Simulation summary

When InMo in Pm-3m is calculated with PET-OMat-S (machine-learned potential), the energy of mixing from Mo and In in the Im-3m structure is 587.3 meV/atom.